{"formula": "AuSnAs", "case": "(11-20) film, about 8 Å thick (on the ordered crystal's own axes)", "xc": "HLE17", "calculated band gap [eV]": 0.00}
{"formula": "monoclinic V₂MnPd₈(001) surface", "sg": "C2/m", "case": "11.7 Å thick", "xc": "HSE06", "highest spin moment of any atom [Bohr magnetons]": 4.475}